Simulation summary

| Compound | Space group | Functional | Remark | Result |
|---|---|---|---|---|
| LaSi2NbO8 | I-4m2 | DD-r2SCANH | - | calculated band gap 4.50 eV |
| TaAl2W3 | P4/mmm | OFR2 | - | mean atomic volume 15.6 Å³/atom |
| SrAs2 | P2_1/m | PET-OMat-S (machine-learned potential) | - | mean atomic volume 26.4 Å³/atom |
| Al2PAs | P3m1 | r2SCAN | without LO-TO splitting | highest-frequency Γ mode without LO–TO splitting 467 1/cm |
| HfZrGe2O8 | I-4 | r2SCAN | - | average electron effective mass 1.05 m₀ |
| VNO5 | P4/nmm | PBEsol+U+D3(BJ)-ATM | - | lowest zone-center optical phonon frequency (negative if imaginary) -146.0 1/cm; mean clamped-ion dielectric constant 5.286; long-wavelength index of refraction (isotropic average) 2.299 |
| CoPSe | P2_13 | HSEsol+SOC | - | calculated direct gap Eg,dir 2.024 eV |
| Ba3Sr3AsP2Br3 | Cm | HSE06 | - | calculated band gap 2.10 eV |